Crystal; Space group; Method; Remark; Average electron effective mass [m_e]
Sr3BiBr3; Pm-3m, #221; LDA; -; 0.18
BaSrPb; F-43m; r2SCAN; doubtful; 0.15
Cs3RbAu2P2; Pm, #6; OFR2; -; 0.39
TaCoSi; F-43m; HSE06; -; 1.20
Li2ZnGeS4; I-42m; rev-vdW-DF2; doubtful; 0.27
Zr2TiPt3GeSi2; Imm2, #44; PBEsol; -; 0.51
NaAgPtCl6; P312, #149; PBEsol; doubtful; 1.80
CdZn5S3Se3; P3m1, #156; r2SCAN; -; 0.16